| compound | symmetry | functional | result |
|---|---|---|---|
| K3Sc2US6 | C2/m | r²SCAN | absolute value of the spin moment μS at the U site (SOC included) 2.33 μ_B |
| FrCuFeF6 | P1 | r2SCAN+U | absolute value of the spin moment μS at the Cu site (SOC included) 0.78 μ_B; absolute value of the spin moment μS at the Fe site (SOC included) 4.05 μ_B |
| Ti4Fe3Ir | P4/mmm | r²SCAN | absolute value of the spin moment μS at the Fe site (SOC included) 1.50 μ_B; total spin moment (SOC included) 0.95 μB per formula unit |
| Hf-Ti-Sn compound HfTi4Sn | P6/mmm, #191 | r²SCAN | absolute value of the spin moment μS at the Ti site (SOC included) 0.86 μ_B |
| barium iridium oxide (BaIrO3) | Cmcm, #63 | r²SCAN | absolute value of the spin moment μS at the Ir site (SOC included) 0.00 μ_B; absolute value of the spin moment μS at the O site (SOC included) 0.00 μ_B |
| V-Pd-Au compound VPd4Au3 | I4/mmm, #139 | r²SCAN | absolute value of the spin moment μS at the V site (SOC included) 1.81 μ_B |
| lithium actinium chromium hydride (LiAcCrH6) | P-6m2, #187 | r²SCAN | absolute value of the spin moment μS at the Cr site (SOC included) 1.97 μ_B; total spin moment (SOC included) 2.71 μB per formula unit |
| Gd-Hg compound GdHg | Pm-3m, #221 | r²SCAN | absolute value of the spin moment μS at the Gd site (SOC included) 7.31 μ_B; total spin moment (SOC included) 7.73 μB per formula unit |
| rubidium potassium uranium bromide (RbKUBr6) | P-31c, #163 | r2SCAN+U | absolute value of the spin moment μS at the U site (SOC included) 1.85 μ_B; total spin moment (SOC included) 1.90 μB per formula unit |
| Nb-Mn-Sn compound Nb6MnSn | Pm-3, #200 | r²SCAN | absolute value of the spin moment μS at the Nb site (SOC included) 0.21 μ_B; absolute value of the spin moment μS at the Mn site (SOC included) 3.44 μ_B; total spin moment (SOC included) 1.12 μB per formula unit |
| Hf-Zr-Fe-Ir compound HfZrFeIr | F-43m, #216 | r²SCAN | absolute value of the spin moment μS at the Hf site (SOC included) 0.23 μ_B; absolute value of the spin moment μS at the Zr site (SOC included) 0.25 μ_B; absolute value of the spin moment μS at the Fe site (SOC included) 1.88 μ_B; absolute value of the spin moment μS at the Ir site (SOC included) 0.17 μ_B; total spin moment (SOC included) 1.06 μB per formula unit |
| neptunium fluoride (NpF3) | P63/mmc, #194 | r²SCAN | absolute value of the spin moment μS at the Np site (SOC included) 3.38 μ_B; total spin moment (SOC included) 3.88 μB per formula unit |
| cobalt iridium chloride (CoIrCl6) | P1, #1 | r2SCAN+U+rVV10 | absolute value of the spin moment μS at the Co site (SOC included) 2.63 μ_B; absolute value of the spin moment μS at the Ir site (SOC included) 0.35 μ_B; total spin moment (SOC included) 2.26 μB per formula unit |
| La3Ce2PuN6 | C2/m | r²SCAN | absolute value of the spin moment μS at the Ce site (SOC included) 0.43 μ_B; absolute value of the spin moment μS at the Pu site (SOC included) 3.88 μ_B; total spin moment (SOC included) 5.43 μB per formula unit |
| Co3IrAl4 | P4/mmm | r²SCAN | absolute value of the spin moment μS at the Co site (SOC included) 0.59 μ_B; total spin moment (SOC included) 0.35 μB per formula unit |
| NpBr2Cl3 | Imm2, #44 | r2SCAN+rVV10 | absolute value of the spin moment μS at the Np site (SOC included) 2.05 μ_B |